| crystal | system | method | remark | Co 2p3/2 core-level binding energy (CLBE, Fermi-level reference, aligned to one measured peak) [eV] |
|---|---|---|---|---|
| bare Co(0001) | surface Co atom (bonded to 9 Co, and to Br of the adsorbate; 0.1 Å above the adsorbate-free surface's top heavy atom; one of 6 alike) beside reacted Br2 (split into 2 × Br (on Co)), coverage 1.19 per nm² | PBEsol ΔSCF on r2SCAN+rVV10 geometries | its calibration, in a metal, may not carry over; other products may be lower; about the mean of a spin-split line | 778.14 |